Calculated properties

We ran DFT-r2SCAN on a neutral Zr vacancy (site 1 of 2) in HfZr3N4 [Imm2] (32-atom cell, from the pure elements) and found that its formation energy is 4.20 eV.